Simulation summary

formula & case & functional & remark & result \\
\hline
N2 adsorbed on chlorinated monoclinic HfO2(-111), with 2.3 terminal Cl and 6.9 bridging Cl per nm² & coverage 0.76 per nm², intact & r2SCAN+rVV10 & - & E$_{def}$,surf 0.00 eV; energy cost of distorting the adsorbate from its free geometry to its adsorbed geometry 0.00 eV; interaction energy of the strained adsorbate and surface in the distortion/interaction analysis -0.12 eV; dispersion component of the adsorption energy from the nonlocal correlation functional -0.08 eV; ΔZPE of adsorption 0.01 eV; highest normal-mode wavenumber of the adsorbate in the harmonic approximation 2428 cm-1 \\
OH* on rutile TiO$_{2}$(110) fluorinated with 5.2 on-top and 5.2 bridging F per nm² & intact molecule, surface coverage 0.87 nm^-2 & r2SCAN+rVV10 & a self-trapped state could be lower; the gap nearly closes, so it's sensitive to the cell and method; the surface is metastable, as it has a lower form; a bond of the surface opens & E$_{def}$,surf 3.51 eV; energy cost of distorting the adsorbate from its free geometry to its adsorbed geometry 0.00 eV; interaction energy of the strained adsorbate and surface in the distortion/interaction analysis -4.73 eV; dispersion component of the adsorption energy from the nonlocal correlation functional 0.02 eV; ΔZPE of adsorption 0.14 eV; highest normal-mode wavenumber of the adsorbate in the harmonic approximation 3720 cm-1 \\
HexSH adsorbed on amorphous SiO2 with 4.1 F per nm² & intact molecule, surface coverage 0.69 nm^-2 & r2SCAN+rVV10 & one small patch, and a learned potential made the glass; the surface is metastable, as it has a lower form & E$_{def}$,surf 0.03 eV; energy cost of distorting the adsorbate from its free geometry to its adsorbed geometry 0.02 eV; interaction energy of the strained adsorbate and surface in the distortion/interaction analysis -0.69 eV; dispersion component of the adsorption energy from the nonlocal correlation functional -0.50 eV \\
SiPh(OMe)3 adsorbed on TiN(111), with a full layer of O in the places of the next N & intact molecule, surface coverage 0.68 nm^-2 & r2SCAN+rVV10 & an idealized termination; a bond of the surface opens & E$_{def}$,surf 1.62 eV; energy cost of distorting the adsorbate from its free geometry to its adsorbed geometry 0.39 eV; interaction energy of the strained adsorbate and surface in the distortion/interaction analysis -3.61 eV; dispersion component of the adsorption energy from the nonlocal correlation functional -0.54 eV \\
adsorbed RuO$_{4}$ on hydroxylated alpha-Al$_{2}$O$_{3}$(0001), 15.3 bridging OH/nm² & intact molecule, surface coverage 0.73 nm^-2 & r2SCAN+rVV10 & the gap nearly closes, so it's sensitive to the cell and method & E$_{def}$,surf 0.05 eV; energy cost of distorting the adsorbate from its free geometry to its adsorbed geometry 0.10 eV; interaction energy of the strained adsorbate and surface in the distortion/interaction analysis -0.79 eV; dispersion component of the adsorption energy from the nonlocal correlation functional -0.29 eV; ΔZPE of adsorption 0.02 eV; highest normal-mode wavenumber of the adsorbate in the harmonic approximation 972 cm-1 \\
EtOH adsorbed on Si(100)-(2×1), with one OH and one H on each dimer, and every OH on the same side of the row & intact molecule, surface coverage 0.85 nm^-2 & r2SCAN+rVV10 & - & E$_{def}$,surf 0.08 eV; energy cost of distorting the adsorbate from its free geometry to its adsorbed geometry 0.01 eV; interaction energy of the strained adsorbate and surface in the distortion/interaction analysis -0.90 eV; dispersion component of the adsorption energy from the nonlocal correlation functional -0.19 eV \\
AlMe2(OiPr) adsorbed on bare rutile SnO2(110) & intact molecule, surface coverage 0.78 nm^-2 & r2SCAN+rVV10 & the gap nearly closes, so it's sensitive to the cell and method; at best metastable, as a reacted form is lower in r2SCAN+rVV10 & E$_{def}$,surf 0.68 eV; energy cost of distorting the adsorbate from its free geometry to its adsorbed geometry 1.33 eV; interaction energy of the strained adsorbate and surface in the distortion/interaction analysis -5.59 eV; dispersion component of the adsorption energy from the nonlocal correlation functional -0.64 eV \\
hexafluorobutadiene adsorbed on fluorinated wurtzite ZnO(10-10), with 11.9 F per nm² & intact molecule, surface coverage 0.75 nm^-2 & r2SCAN+rVV10 & the surface is metastable, as it has a lower form; a bond of the surface opens & E$_{def}$,surf 2.96 eV; energy cost of distorting the adsorbate from its free geometry to its adsorbed geometry 4.08 eV; interaction energy of the strained adsorbate and surface in the distortion/interaction analysis -8.01 eV; dispersion component of the adsorption energy from the nonlocal correlation functional -0.48 eV \\
SiF$_{2}$ on the bare tungsten (110) surface & intact molecule, surface coverage 0.88 nm^-2 & r2SCAN+rVV10 & - & E$_{def}$,surf 0.15 eV; energy cost of distorting the adsorbate from its free geometry to its adsorbed geometry 0.13 eV; interaction energy of the strained adsorbate and surface in the distortion/interaction analysis -3.32 eV; dispersion component of the adsorption energy from the nonlocal correlation functional -0.28 eV; ΔZPE of adsorption 0.05 eV; highest normal-mode wavenumber of the adsorbate in the harmonic approximation 887 cm-1 \\